[r2SCAN+U] Ce6O12Pa (space group R-3, no. 148): site-projected magnetic moment of Ce = 0.78 μ_B
[r2SCAN] Mn2Ni9Ta (space group P4/mmm, no. 123): bulk modulus = 202 GPa
[r2SCAN] ordered Zr0.2Ti0.8Ru (space group P4/mmm, no. 123): DOS at the Fermi level = 0.25 per eV per atom
[r2SCAN+rVV10] C8H9ClO2 (space group Pnma): C 2p PDOS per atom integrated over occupied states = 2.7, band center ε_2p − E_VBM of occupied C states = -5.44 eV, H 1s PDOS per atom integrated over occupied states = 0.6, band center ε_1s − E_VBM of occupied H states = -5.77 eV, O 2p PDOS per atom integrated over occupied states = 4.1, band center ε_2p − E_VBM of occupied O states = -4.88 eV